DFT results

CrNb5N6 (space group C2/m)
functional: HSEsol
remark: not the ground state
net magnetization: 0.25 μB/atom

V3S2Te4 (space group P3m1)
functional: GAM
net magnetization: 0.36 μB/atom

MnUBa2S6 (space group Fm-3m), under uniaxial strain of +1.5% in the [110] direction
functional: r²SCAN
net magnetization: 0.50 μB/atom

Ag3CeAs2 (space group P-3m1), keeping the CeAg3Sb2 lattice
functional: rMS-RPBEl
net magnetization: 0.16 μB/atom

Ni7CoB4 (space group Cmm2)
functional: r²SCAN
net magnetization: 0.14 μB/atom

LiP2VS6 (space group P2/c)
functional: r2SCAN+D3(BJ)
remark: not the ground state
net magnetization: 0.20 μB/atom

GaAgU (space group P63/mmc)
functional: HSE
net magnetization: 1.07 μB/atom

CrP2Se6 (space group R3), ε_biax = +3% in the (0001) plane, all other strains zero
functional: HSE
net magnetization: 0.22 μB/atom

SnCuO2 (space group C2/m)
functional: rMS-RPBEl
net magnetization: 0.00 μB/atom

Ru2Ir3Co (space group Amm2), -2% uniaxial strain along [100]
functional: LDA
net magnetization: 0.08 μB/atom

Zn4Co3 (space group R-3m)
functional: WC
net magnetization: 0.54 μB/atom

FePd2Ga (space group P4/mmm)
functional: LDA
net magnetization: 0.76 μB/atom